Relaxed structures from a DFT study of As on Zn's site in MgZn7Se8 (F-43m)

They can include metastable forms and reference structures, such as a clean host or a free molecule. Learned potentials proposed many of the starting structures, and made any amorphous part.

A periodic cell (AsMg4Se32Zn27, charge +3), relaxed in r2SCAN:
64
Lattice="0 11.4043 0 -11.4043 0 0 0 0 11.4043" pbc="T T T"
Zn -8.578 2.827 -0.001
Zn -2.831 2.826 0.003
Zn -0.013 5.725 0
Zn -8.578 8.572 0
Zn -5.679 11.392 0.005
Se -4.271 1.443 1.435
Se -7.162 4.242 1.422
Se -1.438 4.276 1.432
Se -9.963 7.135 1.432
Se -4.23 7.175 1.423
Se -7.129 9.964 1.432
Se -1.449 9.955 1.444
Se -9.949 1.455 1.458
Zn -2.825 0.009 2.822
Zn -5.811 2.782 2.773
Zn -0.011 2.829 2.829
Zn -8.627 5.593 2.769
Zn -2.782 5.811 2.777
Zn -11.397 8.58 2.821
Zn -5.593 8.621 2.777
Zn -8.575 11.394 2.828
Se -7.167 1.435 4.233
Se -9.97 4.238 4.232
Se -1.43 7.175 4.227
Se -4.23 9.975 4.226
Se -1.44 1.444 4.268
Se -4.309 4.33 4.306
Se -7.075 7.094 4.306
Se -9.959 9.963 4.268
Zn -8.64 2.766 5.594
Zn -2.784 8.622 5.592
Mg -5.695 0.002 5.691
As -5.714 5.689 5.712
Mg 0.001 5.709 5.691
Zn -0.008 11.394 5.677
Zn -2.777 2.778 5.812
Zn -8.623 8.623 5.81
Se -9.981 1.423 7.13
Se -7.114 4.289 7.111
Se -4.312 7.093 7.07
Se -1.437 9.965 7.121
Se -4.236 1.431 7.165
Se -1.427 4.242 7.159
Se -9.97 7.165 7.162
Se -7.162 9.977 7.157
Zn -5.597 2.76 8.638
Zn -0.003 2.826 8.572
Zn -2.778 5.593 8.619
Zn -8.638 5.808 8.636
Zn -5.812 8.628 8.618
Zn -0.011 8.57 8.566
Zn -8.578 11.398 8.571
Zn -2.83 11.388 8.57
Se -1.461 1.454 9.941
Se -9.951 9.942 9.94
Se -7.136 1.421 9.977
Se -4.236 4.236 9.965
Se -9.98 4.27 9.976
Se -1.442 7.135 9.953
Se -7.165 7.168 9.965
Se -4.27 9.963 9.955
Mg -11.398 0.005 11.393
Mg -5.695 5.709 11.398
Zn -2.825 8.579 11.39

A periodic cell (AsMg4Se32Zn27, charge +1), relaxed in r2SCAN:
64
Lattice="0 11.4043 0 -11.4043 0 0 0 0 11.4043" pbc="T T T"
Mg -11.398 0.005 0
Zn -2.832 2.842 0.009
Mg -5.695 5.708 0.004
Zn -8.561 8.571 0.009
Zn -2.847 8.557 0.023
Se -4.255 1.415 1.42
Se -7.156 4.247 1.448
Se -1.404 4.279 1.414
Se -9.989 7.149 1.42
Se -7.125 10 1.414
Se -9.94 1.465 1.451
Se -4.245 7.159 1.468
Se -1.451 9.953 1.459
Zn -8.564 -0.001 2.839
Zn -5.74 2.791 2.795
Zn 0 2.84 2.84
Zn -8.612 5.664 2.795
Zn -2.815 5.716 2.821
Zn -5.688 8.589 2.82
Zn -0.015 8.558 2.857
Zn -2.846 11.389 2.858
Se -7.159 1.443 4.238
Se -4.191 4.144 4.195
Se -9.961 4.245 4.238
Se -7.26 7.213 4.194
Se -1.411 1.416 4.266
Se -1.463 7.159 4.252
Se -4.244 9.94 4.252
Se -9.988 9.993 4.266
Zn -8.582 2.822 5.647
Zn -11.389 0.015 5.7
Mg -5.695 0.001 5.701
Zn -2.792 2.793 5.745
As -5.66 5.744 5.67
Mg 0.001 5.708 5.701
Zn -8.611 8.612 5.744
Zn -2.812 8.591 5.698
Se -9.962 1.442 7.129
Se -1.404 10 7.134
Se -4.232 1.443 7.165
Se -1.444 4.249 7.162
Se -7.142 4.261 7.15
Se -9.961 7.17 7.165
Se -7.154 9.96 7.161
Se -4.187 7.217 7.271
Zn -8.55 0.007 8.557
Zn -2.832 0.001 8.57
Zn -5.641 2.82 8.59
Zn -11.397 2.854 8.557
Zn -2.786 5.667 8.623
Zn -8.582 5.763 8.59
Zn -11.402 8.571 8.57
Zn -5.737 8.618 8.622
Se -1.445 1.467 9.946
Se -9.936 9.959 9.946
Se -7.122 1.44 9.97
Se -4.231 4.244 9.968
Se -9.964 4.282 9.97
Se -1.408 7.148 9.999
Se -7.158 7.173 9.968
Se -4.256 9.996 9.998
Zn -5.69 0.016 11.401
Zn -8.553 2.851 11.401
Zn -11.389 5.713 11.4

A periodic cell (AsMg4Se32Zn27, charge -1), relaxed in r2SCAN:
64
Lattice="0 11.4043 0 -11.4043 0 0 0 0 11.4043" pbc="T T T"
Mg -11.394 0.01 0.013
Zn -2.851 2.844 0.032
Zn -8.56 8.556 0.031
Zn -2.831 8.571 0.035
Se -4.284 1.42 1.424
Se -7.154 4.254 1.437
Se -1.394 4.296 1.393
Se -9.99 7.124 1.418
Se -7.107 10.01 1.392
Se -9.924 1.477 1.452
Se -4.231 7.167 1.481
Se -1.44 9.964 1.491
Zn -0.022 2.849 2.832
Zn -5.678 8.607 2.845
Zn -8.551 11.381 2.833
Zn -2.868 0.017 2.868
Zn -5.746 2.88 2.892
Zn -8.536 5.665 2.881
Zn -2.789 5.727 2.853
Zn -11.388 8.538 2.869
Se -4.022 4.054 4.129
Se -7.348 7.375 4.128
Se -7.171 1.425 4.237
Se -9.978 4.234 4.234
Se -1.386 1.403 4.284
Se -1.454 7.19 4.276
Se -4.217 9.947 4.271
Se -9.998 10.016 4.282
As -6.178 5.22 5.088
Zn -11.391 0.007 5.728
Mg -5.687 0.006 5.71
Zn -8.545 2.861 5.666
Mg -11.397 5.715 5.711
Zn -2.741 2.815 5.776
Zn -2.883 8.524 5.808
Zn -8.588 8.659 5.772
Se -9.979 1.426 7.138
Se -1.405 9.998 7.148
Se -4.213 1.46 7.182
Se -7.219 4.183 7.228
Se -1.431 4.278 7.21
Se -4.27 7.137 7.176
Se -9.943 7.189 7.182
Se -7.126 9.971 7.207
Zn -8.535 0.029 8.562
Zn -2.821 0 8.586
Zn -11.374 2.869 8.565
Zn -5.646 2.867 8.588
Zn -8.531 5.759 8.587
Zn -2.865 5.801 8.564
Zn -5.603 8.544 8.564
Zn -11.402 8.583 8.586
Se -7.103 1.444 9.979
Se -1.434 1.48 9.961
Se -9.956 4.303 9.979
Se -4.202 4.261 9.967
Se -7.141 7.204 9.969
Se -1.404 7.16 10.01
Se -9.923 9.971 9.96
Se -4.244 10.001 10.012
Zn -5.672 0.024 11.396
Zn -8.533 2.87 11.386
Zn -11.383 5.73 11.393
Mg -5.687 5.715 11.4

A periodic cell (AsMg4Se32Zn27, atomic moments summing to 0.6 μB), relaxed in r2SCAN:
64
Lattice="0 11.4043 0 -11.4043 0 0 0 0 11.4043" pbc="T T T"
Mg -11.403 0.001 0.007
Zn -8.558 2.846 -0.001
Zn -2.849 2.839 0.01
Mg -5.699 5.705 0.001
Zn -2.859 8.544 0.029
Zn -8.565 8.554 0.009
Se -4.267 1.403 1.424
Se -1.391 4.265 1.399
Se -10.001 7.136 1.424
Se -7.139 10.012 1.399
Se -9.945 1.458 1.462
Se -7.162 4.242 1.459
Se -4.252 7.152 1.479
Se -1.459 9.945 1.466
Zn -5.752 2.775 2.817
Zn -8.628 5.652 2.817
Zn -2.811 5.689 2.817
Zn -5.714 8.593 2.817
Zn -8.563 -0.001 2.857
Zn 0 2.841 2.858
Zn -0.021 8.545 2.868
Zn -2.859 11.383 2.867
Se -4.141 4.098 4.146
Se -7.306 7.263 4.146
Se -7.183 1.448 4.266
Se -1.416 1.405 4.275
Se -9.956 4.22 4.266
Se -1.472 7.152 4.259
Se -4.251 9.931 4.259
Se -9.999 9.988 4.275
As -5.303 6.101 5.312
Zn -11.386 0.018 5.708
Mg -5.698 0.004 5.707
Mg -11.4 5.705 5.707
Zn -2.81 8.593 5.723
Zn -2.812 2.776 5.758
Zn -8.524 2.88 5.763
Zn -8.628 8.592 5.758
Se -9.97 1.433 7.136
Se -7.089 4.314 7.098
Se -1.391 10.013 7.146
Se -4.258 1.448 7.192
Se -1.452 4.241 7.169
Se -9.956 7.145 7.191
Se -7.162 9.952 7.169
Se -4.139 7.265 7.316
Zn -5.756 2.879 8.532
Zn -8.525 5.648 8.532
Zn -8.559 0.008 8.566
Zn -2.849 -0.001 8.572
Zn -11.396 2.844 8.566
Zn -2.81 5.652 8.637
Zn -5.752 8.594 8.637
Zn -0.001 8.555 8.572
Se -7.129 1.432 9.979
Se -1.454 1.458 9.954
Se -4.258 4.219 9.964
Se -9.972 4.275 9.979
Se -7.184 7.146 9.964
Se -1.415 7.137 10.008
Se -9.946 9.949 9.954
Se -4.267 9.989 10.008
Zn -5.701 0.017 11.394
Zn -11.387 5.702 11.394

A periodic cell (AsMg4Se32Zn27, charge +2, atomic moments summing to 0.7 μB), relaxed in r2SCAN:
64
Lattice="0 11.4043 0 -11.4043 0 0 0 0 11.4043" pbc="T T T"
Zn -5.678 0.009 0.003
Zn -8.561 2.843 0.001
Zn -2.827 2.838 0.013
Zn -11.394 5.726 0.003
Mg -5.696 5.708 0.001
Zn -8.566 8.578 0.013
Zn -2.832 8.571 0.012
Se -4.26 1.434 1.436
Se -7.158 4.246 1.445
Se -1.419 4.286 1.428
Se -9.969 7.144 1.436
Se -4.236 7.167 1.449
Se -7.118 9.985 1.428
Se -9.942 1.462 1.452
Se -1.447 9.957 1.453
Zn -8.569 -0.001 2.831
Zn -5.765 2.798 2.797
Zn 0 2.835 2.832
Zn -8.605 5.639 2.797
Zn -2.802 5.766 2.807
Zn -5.638 8.602 2.807
Zn -0.002 8.577 2.841
Zn -2.827 11.401 2.841
Se -7.161 1.445 4.236
Se -9.959 4.243 4.236
Se -4.244 4.244 4.248
Se -7.16 7.16 4.248
Se -1.443 7.17 4.24
Se -4.234 9.96 4.24
Se -1.426 1.438 4.271
Se -9.965 9.978 4.271
Zn -8.603 2.8 5.626
Zn -2.801 8.602 5.645
Zn -11.393 0.01 5.688
Mg -5.697 0.002 5.7
Mg -11.402 5.707 5.7
As -5.702 5.703 5.705
Zn -2.792 2.803 5.774
Zn -8.601 8.612 5.774
Se -9.967 1.437 7.131
Se -1.419 9.984 7.124
Se -4.231 1.443 7.165
Se -1.437 4.245 7.169
Se -7.141 4.262 7.151
Se -9.961 7.173 7.165
Se -4.245 7.158 7.163
Se -7.158 9.966 7.168
Zn -8.56 0.01 8.573
Zn -11.394 2.843 8.574
Zn -5.614 2.799 8.613
Zn -2.791 5.643 8.612
Zn -8.604 5.79 8.612
Zn -5.761 8.613 8.612
Zn -0.003 8.576 8.574
Zn -2.828 11.401 8.574
Se -1.451 1.463 9.948
Se -9.94 9.953 9.948
Se -7.12 1.437 9.977
Se -4.228 4.245 9.966
Se -9.966 4.283 9.977
Se -1.426 7.142 9.977
Se -7.159 7.176 9.967
Se -4.262 9.978 9.977
Mg -11.398 0.006 11.401

A periodic cell (AsMg4Se32Zn27, charge +3), relaxed in r2SCAN:
64
Lattice="0 11.4043 0 -11.4043 0 0 0 0 11.4043" pbc="T T T"
Se -4.3 1.426 1.426
Se -7.149 4.254 1.448
Se -1.372 4.253 1.446
Se -9.978 7.17 1.413
Se -1.455 9.937 1.444
Se -7.142 9.995 1.416
Se -9.97 1.529 1.506
Se -4.219 7.153 1.455
Zn -8.488 5.799 2.73
Zn -2.931 11.317 2.743
Zn -5.708 2.86 2.843
Zn -5.712 8.541 2.828
Zn -0.026 8.553 2.843
As -0.031 2.84 2.864
Zn -2.92 5.773 2.963
Zn -8.485 11.309 2.966
Se -7.152 1.468 4.235
Se -9.969 4.195 4.172
Se -1.455 7.18 4.248
Se -4.24 9.934 4.242
Se -1.412 1.434 4.269
Se -4.3 4.276 4.278
Se -7.144 7.119 4.277
Se -9.986 9.945 4.279
Zn -5.71 5.721 5.718
Mg -0.052 5.744 5.734
Zn -2.872 8.538 5.722
Zn -8.533 8.55 5.731
Mg -5.692 11.401 5.704
Zn -8.484 2.735 5.798
Zn -2.935 2.959 5.794
Zn -11.297 11.31 5.796
Se -7.142 4.287 7.11
Se -4.289 7.131 7.13
Se -9.935 7.152 7.145
Se -1.439 9.974 7.132
Se -9.986 1.424 7.161
Se -4.241 1.458 7.173
Se -1.456 4.259 7.171
Se -7.152 9.954 7.153
Zn -8.531 5.733 8.543
Zn -2.87 5.723 8.546
Zn -5.712 8.561 8.547
Zn -5.714 2.874 8.564
Zn -0.027 2.86 8.553
Zn -11.376 8.543 8.558
Zn -8.533 11.375 8.556
Zn -2.87 11.384 8.57
Se -1.454 1.455 9.927
Se -9.977 4.289 9.936
Se -7.152 7.169 9.937
Se -7.142 1.423 9.988
Se -4.221 4.248 9.95
Se -1.434 7.123 9.985
Se -9.935 9.958 9.95
Se -4.288 9.976 9.976
Zn -2.923 2.739 11.33
Zn -8.486 2.971 11.308
Zn -11.29 5.786 11.319
Mg -5.686 5.722 11.384
Zn -8.531 8.564 11.372
Zn -2.87 8.562 11.387
Zn -5.708 11.387 11.387
Mg -0.05 11.37 11.36

A periodic cell (AsMg4Se32Zn27, charge +1), relaxed in r2SCAN:
64
Lattice="0 11.4043 0 -11.4043 0 0 0 0 11.4043" pbc="T T T"
Se -1.576 4.379 1.317
Se -9.839 1.338 1.403
Se -4.285 1.425 1.414
Se -9.981 7.12 1.42
Se -4.259 7.179 1.433
Se -1.448 9.934 1.446
Se -7.113 9.959 1.405
Se -7.155 4.236 1.452
Zn -5.704 2.844 2.849
As -11.375 2.873 2.804
Zn -8.512 5.734 2.818
Zn -0.001 8.542 2.846
Zn -5.692 8.557 2.839
Zn -2.881 11.366 2.794
Zn -2.917 5.763 2.874
Zn -8.481 11.319 2.904
Se -7.144 1.445 4.245
Se -1.458 7.159 4.236
Se -4.232 9.945 4.236
Se -1.446 1.383 4.309
Se -9.847 4.278 4.338
Se -4.283 4.277 4.267
Se -7.111 7.134 4.268
Se -9.967 9.948 4.278
Zn -2.877 2.899 5.732
Zn -5.699 5.706 5.703
Mg -0.022 5.731 5.725
Zn -8.533 8.536 5.714
Zn -2.849 8.551 5.699
Zn -11.345 11.358 5.739
Mg -5.684 11.394 5.7
Zn -8.487 2.788 5.77
Se -9.969 1.416 7.148
Se -4.229 1.452 7.147
Se -7.114 4.283 7.132
Se -4.272 7.134 7.118
Se -1.419 9.975 7.118
Se -1.446 4.247 7.164
Se -9.93 7.149 7.157
Se -7.146 9.943 7.15
Zn -5.692 2.847 8.531
Zn -2.855 5.71 8.544
Zn -11.383 8.551 8.534
Zn -2.844 11.399 8.546
Zn -0.003 2.846 8.558
Zn -8.548 5.698 8.56
Zn -5.701 8.549 8.551
Zn -8.533 11.38 8.556
Se -1.459 1.457 9.942
Se -4.263 4.255 9.914
Se -1.424 7.147 9.946
Se -7.157 7.155 9.939
Se -9.928 9.929 9.936
Se -7.108 1.419 9.957
Se -9.979 4.272 9.976
Se -4.267 9.98 9.962
Zn -2.917 2.823 11.339
Zn -8.509 2.869 11.358
Zn -11.401 5.736 11.36
Mg -5.704 5.7 11.393
Zn -8.549 8.533 11.395
Zn -2.85 8.553 11.385
Zn -5.698 11.39 11.388
Mg -0.02 11.361 11.356

A periodic cell (AsMg4Se32Zn27, charge -1), relaxed in r2SCAN with forces of up to 0.20 eV/Å left:
64
Lattice="0 11.4043 0 -11.4043 0 0 0 0 11.4043" pbc="T T T"
Zn -2.838 2.947 0.001
Se -9.806 1.288 1.371
Se -4.318 1.471 1.372
Se -7.205 4.258 1.445
Se -1.448 4.306 1.39
Se -10.015 7.132 1.398
Se -4.267 7.169 1.43
Se -7.064 9.924 1.351
Se -1.508 9.965 1.451
Zn -5.733 2.86 2.84
Zn -8.589 5.73 2.821
Zn -2.832 5.693 2.757
Zn -5.732 8.501 2.833
Zn -0.035 8.556 2.829
Zn -8.432 11.294 2.816
Zn -3.018 11.369 2.793
As -11.072 2.302 3.401
Se -7.16 1.461 4.242
Se -4.317 4.328 4.231
Se -1.495 7.18 4.219
Se -9.913 9.923 4.214
Se -4.322 9.881 4.236
Se -7.159 7.123 4.271
Se -9.805 4.333 4.415
Se -1.839 1.201 4.498
Zn -10.875 0.559 5.142
Mg -5.698 0.004 5.698
Zn -3.015 2.905 5.736
Zn -5.691 5.742 5.68
Mg -0.054 5.74 5.702
Zn -8.573 8.528 5.728
Zn -2.795 8.643 5.739
Zn -8.432 2.888 5.813
Se -1.508 4.25 7.14
Se -4.271 7.172 7.099
Se -1.333 10.059 7.05
Se -9.913 1.489 7.181
Se -4.321 1.466 7.225
Se -7.063 4.352 7.184
Se -9.985 7.171 7.176
Se -7.186 9.955 7.152
Zn -0.035 2.871 8.548
Zn -2.886 5.731 8.541
Zn -5.706 8.575 8.532
Zn -0.096 8.603 8.506
Zn -2.798 11.367 8.466
Zn -5.733 2.866 8.604
Zn -8.589 5.722 8.561
Zn -8.573 11.38 8.579
Se -1.496 1.484 9.924
Se -4.271 4.275 9.935
Se -7.176 7.184 9.923
Se -1.46 7.157 9.948
Se -9.986 9.934 9.937
Se -4.272 10.006 9.936
Se -7.159 1.43 9.984
Se -10.015 4.302 9.973
Zn -5.692 0.021 11.365
Mg -0.058 0.003 11.367
Zn -8.59 2.881 11.377
Mg -5.733 5.716 11.392
Zn -0.104 5.706 11.399
Zn -8.589 8.549 11.384
Zn -2.885 8.562 11.375

A periodic cell (AsMg4Se32Zn27, atomic moments summing to 0.6 μB), relaxed in r2SCAN:
64
Lattice="0 11.4043 0 -11.4043 0 0 0 0 11.4043" pbc="T T T"
Zn -8.573 8.52 0.005
Zn -2.853 8.55 0.001
Zn -5.707 11.382 0.001
Se -1.659 4.415 1.277
Se -9.772 1.286 1.356
Se -4.293 1.393 1.439
Se -9.994 7.102 1.432
Se -4.279 7.181 1.443
Se -7.125 9.942 1.415
Se -7.158 4.231 1.458
Se -1.473 9.934 1.477
As -10.999 3.254 2.432
Zn -8.498 5.74 2.847
Zn -2.822 0.019 2.908
Zn -5.706 2.835 2.854
Zn -2.954 5.74 2.888
Zn -0.009 8.539 2.852
Zn -5.69 8.567 2.851
Zn -8.502 11.294 2.924
Se -1.383 1.462 4.229
Se -1.474 7.14 4.24
Se -4.232 9.939 4.246
Se -7.153 1.43 4.258
Se -4.292 4.249 4.297
Se -7.096 7.154 4.286
Se -10 9.947 4.303
Se -9.775 4.329 4.397
Zn -0.064 0.021 5.671
Zn -2.82 2.783 5.673
Zn -5.707 5.689 5.711
Mg -0.04 5.699 5.731
Zn -8.558 8.531 5.719
Zn -2.856 8.543 5.708
Mg -5.684 11.381 5.713
Zn -8.505 2.764 5.795
Se -9.999 1.387 7.149
Se -7.126 4.274 7.147
Se -4.28 7.121 7.128
Se -1.428 9.973 7.12
Se -4.231 1.442 7.154
Se -1.475 4.217 7.163
Se -9.95 7.139 7.166
Se -7.161 9.933 7.16
Zn -5.691 2.837 8.522
Zn -2.855 5.692 8.549
Zn -11.399 8.557 8.532
Zn -0.009 2.841 8.557
Zn -8.572 5.683 8.571
Zn -5.71 8.539 8.557
Zn -8.558 11.373 8.562
Zn -2.854 11.387 8.551
Se -7.095 1.403 9.938
Se -4.282 4.246 9.912
Se -7.173 7.146 9.947
Se -1.436 7.155 9.941
Se -1.474 1.45 9.956
Se -9.991 4.257 9.993
Se -9.951 9.925 9.952
Se -4.278 9.967 9.974
Zn -8.496 2.84 11.354
Zn -2.953 2.807 11.357
Mg -5.71 5.693 11.402
Zn -0.036 5.719 11.373
Mg -0.04 11.359 11.392

A periodic cell (AsMg4Se32Zn27, charge +2, atomic moments summing to 0.7 μB), relaxed in r2SCAN:
64
Lattice="0 11.4043 0 -11.4043 0 0 0 0 11.4043" pbc="T T T"
Se -4.277 1.424 1.409
Se -1.474 4.335 1.366
Se -9.975 7.138 1.409
Se -4.232 7.17 1.436
Se -1.448 9.934 1.446
Se -7.13 9.984 1.411
Se -9.905 1.44 1.469
Se -7.145 4.236 1.454
Zn -5.69 2.838 2.842
Zn -8.505 5.751 2.77
Zn -0.013 8.533 2.837
Zn -5.699 8.55 2.828
Zn -2.897 11.345 2.77
As -0.019 2.846 2.85
Zn -2.913 5.76 2.901
Zn -8.495 11.312 2.941
Se -7.144 1.452 4.234
Se -1.456 7.16 4.234
Se -4.231 9.938 4.235
Se -1.435 1.381 4.313
Se -9.907 4.23 4.25
Se -4.282 4.273 4.266
Se -7.127 7.12 4.263
Se -9.978 9.933 4.276
Zn -5.698 5.71 5.701
Mg -0.035 5.737 5.729
Zn -8.527 8.536 5.72
Zn -2.854 8.538 5.703
Mg -5.684 11.394 5.704
Zn -8.494 2.75 5.771
Zn -2.896 2.924 5.753
Zn -11.308 11.328 5.763
Se -7.13 4.279 7.105
Se -4.277 7.129 7.114
Se -1.423 9.972 7.116
Se -9.974 1.414 7.155
Se -4.224 1.453 7.158
Se -1.447 4.246 7.165
Se -9.929 7.152 7.151
Se -7.147 9.942 7.153
Zn -5.699 2.859 8.536
Zn -8.528 5.715 8.545
Zn -2.857 5.719 8.532
Zn -11.381 8.549 8.543
Zn -5.7 8.544 8.542
Zn -0.011 2.846 8.556
Zn -8.526 11.377 8.559
Zn -2.848 11.382 8.554
Se -1.458 1.457 9.935
Se -4.237 4.255 9.924
Se -7.149 7.162 9.936
Se -9.932 9.945 9.943
Se -7.126 1.43 9.978
Se -9.974 4.281 9.952
Se -1.423 7.13 9.962
Se -4.277 9.973 9.963
Zn -2.905 2.801 11.337
Zn -8.511 2.919 11.347
Zn -11.347 5.751 11.339
Mg -5.694 5.709 11.389
Zn -8.536 8.546 11.38
Zn -2.851 8.56 11.375
Zn -5.697 11.386 11.382
Mg -0.033 11.37 11.362

A periodic cell (AsMg4Se32Zn27, charge -1), relaxed in r2SCAN with forces of up to 0.14 eV/Å left:
64
Lattice="0 11.4043 0 -11.4043 0 0 0 0 11.4043" pbc="T T T"
Zn -2.787 2.893 0.031
Zn -0.032 5.605 0.012
Se -4.257 1.364 1.345
Se -7.182 10.05 1.334
Se -9.962 1.463 1.433
Se -7.148 4.202 1.44
Se -1.472 4.343 1.443
Se -9.976 7.099 1.372
Se -4.296 7.236 1.377
Se -1.434 9.937 1.413
Zn -5.751 8.667 2.729
Zn -8.586 0.015 2.828
Zn -5.737 2.711 2.801
Zn -0.068 2.887 2.759
Zn -8.592 5.65 2.806
Zn -11.37 8.544 2.783
Zn -2.838 11.392 2.817
Zn -3.452 6.321 3.44
Se -4.019 3.906 4.004
Se -7.228 7.261 4.092
Se -7.202 1.428 4.248
Se -1.365 1.358 4.244
Se -9.951 4.202 4.215
Se -4.229 9.947 4.213
Se -9.963 9.954 4.241
Se -1.388 7.247 4.273
As -5.165 6.024 5.159
Zn -2.815 2.71 5.725
Mg 0.001 5.663 5.669
Zn -8.588 8.528 5.711
Zn -2.744 8.671 5.729
Zn -11.352 11.385 5.669
Mg -5.694 11.397 5.672
Zn -8.538 2.88 5.756
Se -9.969 1.402 7.107
Se -1.462 4.205 7.132
Se -7.165 4.253 7.147
Se -7.152 9.916 7.131
Se -4.273 1.432 7.183
Se -9.95 7.117 7.152
Se -4.105 7.264 7.207
Se -1.363 10.057 7.168
Zn -11.395 2.821 8.529
Zn -5.783 2.875 8.524
Zn -8.561 5.597 8.531
Zn -11.397 8.523 8.528
Zn -8.547 11.382 8.523
Zn -2.86 0.024 8.573
Zn -2.821 5.659 8.576
Zn -5.732 8.522 8.559
Se -1.453 1.466 9.938
Se -4.239 4.211 9.923
Se -7.175 7.113 9.921
Se -9.935 9.921 9.912
Se -4.264 9.948 9.939
Se -7.128 1.392 9.953
Se -9.994 4.239 9.973
Se -1.393 7.106 9.966
Zn -5.674 11.382 11.333
Mg -11.384 -0.001 11.359
Zn -8.555 2.818 11.373
Mg -5.693 5.665 11.379
Zn -8.551 8.52 11.368
Zn -2.815 8.544 11.362

A periodic cell (AsMg8Se64Zn55, charge +3), relaxed in r2SCAN:
128
Lattice="-11.4043 0 11.4043 0 11.4043 11.4043 -11.4043 11.4043 0" pbc="T T T"
Zn -2.825 2.828 0.028
Mg -5.699 5.7 0.048
Zn -8.574 8.579 0.028
Mg -11.402 11.401 0.001
Zn -2.828 0.031 2.829
Zn -0.028 2.829 2.826
Zn -11.373 8.577 2.829
Zn -8.576 11.377 2.827
Zn -5.7 2.862 2.861
Zn -8.544 5.707 2.859
Zn -2.859 5.704 2.861
Zn -5.704 8.547 2.86
Se -4.276 4.278 4.278
Se -7.126 7.127 4.278
Se -9.975 9.978 4.285
Se -12.83 12.833 4.284
Zn -14.165 8.643 5.59
Zn -8.639 14.169 5.586
Mg -5.699 0.046 5.702
Zn -8.543 2.862 5.703
Zn -2.858 2.863 5.701
Mg -11.355 5.701 5.704
Zn -5.701 5.705 5.703
Mg -0.044 5.701 5.702
Zn -8.544 8.548 5.7
Zn -2.858 8.547 5.705
Zn -11.402 11.409 5.688
Mg -5.7 11.356 5.703
Se -7.125 4.278 7.128
Se -4.275 7.128 7.128
Se -12.835 9.974 7.143
Se -9.967 12.842 7.142
Se -9.937 7.165 7.165
Se -7.164 9.937 7.166
Se -15.643 12.872 7.165
Se -12.869 15.645 7.165
Zn -5.702 2.863 8.544
Zn -8.543 5.704 8.544
Zn -2.857 5.707 8.546
Zn -5.699 8.547 8.546
Zn -11.378 8.554 8.546
Zn -8.547 11.385 8.548
Zn -8.575 0.03 8.575
Zn -11.375 2.828 8.578
Zn -14.163 5.589 8.645
Zn -17.22 8.649 8.649
Zn -0.027 8.579 8.575
Zn -14.257 11.435 8.551
Zn -2.825 11.378 8.577
Zn -5.583 14.167 8.643
Zn -11.427 14.264 8.553
Zn -8.641 17.226 8.644
Se -7.163 7.165 9.939
Se -9.947 9.952 9.948
Se -15.641 15.644 9.937
Se -9.975 4.284 9.976
Se -12.835 7.145 9.974
Se -15.665 9.977 9.976
Se -4.282 9.978 9.976
Se -18.523 12.832 9.976
Se -7.14 12.84 9.971
Se -12.856 12.861 9.954
Se -9.968 15.671 9.972
Se -12.828 18.525 9.977
Zn -8.577 2.828 11.375
Zn -11.403 5.685 11.404
Mg -5.7 5.701 11.358
Zn -14.262 8.554 11.431
Zn -8.546 8.554 11.378
Zn -2.828 8.577 11.374
Zn -17.121 11.411 11.408
Mg -11.404 11.403 11.406
Zn -5.684 11.408 11.405
Zn -14.256 14.265 11.384
Zn -8.551 14.264 11.429
Zn -11.405 17.121 11.407
Se -12.831 4.284 12.833
Se -9.973 7.146 12.835
Se -18.522 9.977 12.833
Se -7.141 9.974 12.837
Se -15.667 12.843 12.842
Se -4.282 12.834 12.832
Se -18.568 15.648 12.823
Se -12.84 15.672 12.844
Se -9.974 18.525 12.831
Se -15.648 18.567 12.824
Se -15.643 7.165 12.872
Se -12.861 9.952 12.863
Se -21.348 12.863 12.862
Se -9.951 12.861 12.859
Se -7.163 15.645 12.873
Se -12.864 21.347 12.866
Zn -8.644 5.589 14.162
Zn -5.587 8.644 14.166
Zn -17.225 14.169 14.169
Zn -14.169 17.227 14.171
Zn -11.43 8.555 14.263
Zn -14.261 11.387 14.262
Zn -8.549 11.435 14.259
Zn -11.382 14.265 14.259
Se -12.869 7.165 15.646
Se -15.641 9.936 15.644
Se -18.565 12.822 15.649
Se -7.162 12.871 15.646
Se -21.386 15.647 15.644
Se -9.935 15.644 15.644
Se -15.646 21.386 15.648
Se -9.974 9.977 15.667
Se -12.839 12.842 15.669
Se -15.723 15.712 15.728
Se -18.508 18.499 15.707
Se -12.822 18.566 15.651
Zn -11.405 11.41 17.123
As -17.103 17.125 17.102
Zn -8.646 8.649 17.221
Zn -14.166 14.168 17.226
Se -12.831 9.977 18.525
Se -9.975 12.833 18.525
Se -18.481 15.718 18.488
Se -15.708 18.494 18.51
Se -15.646 12.823 18.567
Se -12.822 15.648 18.569
Se -21.387 18.566 18.564
Se -18.563 21.388 18.565
Se -21.346 21.349 21.348
Se -12.86 12.862 21.351
Se -15.643 15.646 21.389
Se -18.561 18.565 21.391
